- intermetallic LaNi2Mg [R-3m]: SevenNet-l3i5 (machine-learned potential) lowest optical phonon at the zone centre (negative if imaginary) 87.65 cm⁻¹
- intermetallic CoZn3 [I4/mmm]: r2SCAN (remark: doubtful: a missing or small moment may come from starting with too little spin, or none) lowest optical phonon at the zone centre (negative if imaginary) 140.4 cm⁻¹
- intermetallic VNbMo4 [P-3m1]: HSEsol lowest optical phonon at the zone centre (negative if imaginary) 199.8 cm⁻¹
- intermetallic TaCu2In [Fm-3m]: r2SCAN lowest optical phonon at the zone centre (negative if imaginary) 140.0 cm⁻¹
- Ba1 Mg1 O6 Sr1 Te1 [Cm]: SevenNet-0 (machine-learned potential) lowest optical phonon at the zone centre (negative if imaginary) 13.92 cm⁻¹
- C11b Zr2Pd, +4.5% shear strain between [110] and [001]: r2SCAN lowest optical phonon at the zone centre (negative if imaginary) 104.6 cm⁻¹
- chalcopyrite ZnSnP2, +1.6% uniaxial strain along [001]: PBEsol lowest optical phonon at the zone centre (negative if imaginary) 80.29 cm⁻¹
- CsRbSn2O3 [R-3m]: PBEsol lowest optical phonon at the zone centre (negative if imaginary) 43.76 cm⁻¹
- O6 Pd1 Sr2 Te1 [C2/m]: r2SCAN lowest optical phonon at the zone centre (negative if imaginary) 117.2 cm⁻¹, mean lattice thermal conductivity at 300 K 8.105 W/(m K), mean lattice thermal conductivity at 300 K with a single isotope of each element 8.154 W/(m K)
- Sr2MgSb2 [Cmc21], -2.4% uniaxial strain along [001]: PBEsol lowest optical phonon at the zone centre (negative if imaginary) 60.22 cm⁻¹
- Ba2LaRuO6 (barium lanthanum ruthenium oxide) [R-3], -1% uniaxial strain along [0001]: r2SCAN (remark: not the ground state) lowest optical phonon at the zone centre (negative if imaginary) 55.34 cm⁻¹
- PbSn3Te3Se [Amm2]: r2SCAN lowest optical phonon at the zone centre (negative if imaginary) -59.56 cm⁻¹
- Ag2 B1 Ga1 S1 Se3 [P1]: r2SCAN+D3(BJ)-ATM lowest optical phonon at the zone centre (negative if imaginary) 34.01 cm⁻¹, mean electronic relative permittivity 7.637, long-wavelength refractive index (mean over directions) 2.764
- BaMnCoP2 (barium manganese cobalt phosphide) [I-4m2]: r2SCAN lowest optical phonon at the zone centre (negative if imaginary) 97.82 cm⁻¹
- ZnHg3Te4 (zinc mercury telluride) [P-43m]: LDA lowest optical phonon at the zone centre (negative if imaginary) 20.30 cm⁻¹
- beta-Sn: GFN1-xTB (tight binding) lowest optical phonon at the zone centre (negative if imaginary) -55.51 cm⁻¹